At the r²SCAN+U level, Ni₂Mn₃O₈ in R3̄m shows a bulk modulus of 122 GPa.

At the r²SCAN+rVV10 level, perovskite GdScO₃ shows a net magnetic moment of 0.00 μB per atom.

At the DFT (r2SCAN) level, the (101̄0) surface of Zr₅In₃C in P6₃/mcm shows a surface energy of 1.44 J/m².

According to DFT (r2SCAN), ScGeSi in Cmcm has a net magnetic moment of 0.00 μB per atom.

According to DFT (r2SCAN), the (111) surface of cubic Rb₂GeF₆ has an ionization potential of 8.40 eV.

At the r²SCAN+U level, Mg3FeGe2O8 in Pmc21 shows a lowest optical vibration of 64 cm⁻¹.

According to r²SCAN+U, CrVO4-type TiPO₄ has a calculated band gap of 2.18 eV.

At the DFT (r2SCAN) level, the (101) surface of AgZn₂AlO₄ in I4̄2m shows a surface energy of 0.95 J/m².

According to hybrid DFT (HSE06), Ga₂GeTe in P4̄m2 (wavelength: 248) has a refractive index at 248 nm on HSE06's bands of 2.64 and a birefringence at 248 nm on HSE06's bands of 0.094.

At the DFT (r2SCAN) level, MoOF₃ in Cmcm shows a largest atomic moment of 0.40 μB, a magnetisation of 0.00 T and a lead of parallel spins over the best other order of -22 meV per magnetic atom.

At the r²SCAN+DMFT at 600 K with a fixed double counting, paramagnetic, with an assumed rate for phonons level, Fe₃Co₃Si₂ in R3m shows a resistivity at 600 K by DMFT of 173.5 μΩ cm and a paramagnet's Seebeck coefficient at 600 K by DMFT of -37 μV/K.

At the r²SCAN+rVV10 level, Pb(SeH)I in P6₃mc shows a formation energy of -0.39 eV per atom.

According to r²SCAN+DMFT at 600 K with a fixed double counting, paramagnetic, with an assumed rate for phonons, FeCo2B in Pnma has a resistivity at 600 K by DMFT of 91 μΩ cm.

At the DFT (r2SCAN) level, Er₄GaS₂ in Cmcm shows a plasma energy in r2SCAN of 2.55 eV, a resistivity at 300 K of a square wire 8 nm wide in r2SCAN of 78.5 μΩ cm, a phonon-limited resistivity at 77 K by Ziman's formula of 18.91 μΩ cm, a Drude lifetime of the electrons at 300 K in r2SCAN of 8.0 fs, a rise of the phonon-limited resistivity with temperature at 300 K in r2SCAN of 0.350 % per K and a ratio of the highest to the lowest resistivity by direction in r2SCAN of 3.15.

According to DFT (r2SCAN), Sr₃Al₂N₄ in Pnna has a volume of 15.7 Å³ per atom.

According to DFT (PBEsol), MnP-type MoAs has a bulk modulus of 192 GPa.

According to r²SCAN, of the electrons alone, at long wavelengths, SrLu₂O₄ in Pnma has a birefringence of 0.054 and a refractive index of 1.982.

According to Meep, on r²SCAN+U with the gap of HSE06, Co3O2(BO3) in Pbam has a wire-grid extinction ratio at 365 nm of 3.8 dB and a wire-grid transmittance at 365 nm of 89 %.

According to DFT (r2SCAN), Cd₄In₂O₇ in P6₃/mmc has a bulk modulus of 127 GPa.

At the r²SCANh level, Sc2TiO5 in Cmc21 shows a formation energy of -3.70 eV per atom.

According to r²SCAN+rVV10, Sc₂Rh₅ZnB₂ in P4/mbm has a shear modulus of 94 GPa and a Young's modulus of 245 GPa.

According to DFT (r2SCAN), the (100) surface of iridarsenite (IrAs₂) in P2₁/c has a surface energy of 1.23 J/m².

According to r²SCAN+rVV10, YGeTe₃ in R3̄ has a formation energy of -0.88 eV per atom.

According to DFT (r2SCAN), Lu2Au2In in P4/mbm has a shear modulus of 41 GPa and a Young's modulus of 108 GPa.

At the DFT (r2SCAN) level, VMo₂Re in Immm shows a formation energy of -0.18 eV per atom.

According to DFT (r2SCAN), Hf₃SnC in Cmcm has a bulk modulus of 144 GPa.

At the Boltzmann equation in r²SCAN level, MgAs₂ in I4₁22 (temperature: 300, grain: 1) shows a mean lattice thermal conductivity at 300 K by the Boltzmann equation in r2SCAN of 7.22 W/(m K), a lattice thermal conductivity in its worst direction at 300 K by the Boltzmann equation in r2SCAN of 6.25 W/(m K), a ratio of the best direction's lattice thermal conductivity to the worst's at 300 K by the Boltzmann equation in r2SCAN of 1.47, a mean width of the phonons, as a share of their frequency, at 300 K by the Boltzmann equation in r2SCAN of 0.82 %, a share of the lattice thermal conductivity that is tunnelling between modes at 300 K by the Boltzmann equation in r2SCAN of 1.23 % and a mean lattice thermal conductivity in grains of 1 nm at 300 K by the Boltzmann equation in r2SCAN of 0.501 W/(m K).

At the DFT (r2SCAN) level, SrIrGa₄ in Pmma shows a formation energy of -0.53 eV per atom.

At the DFT (r2SCAN) level, CuCd2InS4 in I-42m shows a lattice thermal conductivity along a at 300 K by the Boltzmann equation in r2SCAN of 7.87 W/(m K), a lattice thermal conductivity along b at 300 K by the Boltzmann equation in r2SCAN of 7.87 W/(m K), a lattice thermal conductivity along c at 300 K by the Boltzmann equation in r2SCAN of 7.77 W/(m K), a free path beyond which half of the heat is carried at 300 K by the Boltzmann equation in r2SCAN of 173.1 nm, a mean lattice thermal conductivity with one isotope of each element at 300 K by the Boltzmann equation in r2SCAN of 7.94 W/(m K) and a share of the heat-carrying phonons' scattering that is by four-phonon collisions at 300 K by the Boltzmann equation in r2SCAN of 23.0 %.

According to r²SCAN+rVV10, InGaAsP in R3m has a density of 5.03 g/cm³, an energy above competing phases of 88 meV/atom and a cohesive energy of 3.42 eV/atom.

At the DFT (PBEsol) level, LaB₂C₂ in P4/mbm shows a formation energy of -0.47 eV per atom.

According to DFT (r2SCAN), NiPdGe in P4/nmm has a density of 9.75 g/cm³, an energy above competing phases of -45 meV/atom, a cohesive energy of 4.65 eV/atom and a states at Fermi level of 0.15 per eV per atom. In the lab, it shows a density of 9.74 g/cm³ (PbFCl type, X-ray density, X-ray diffraction).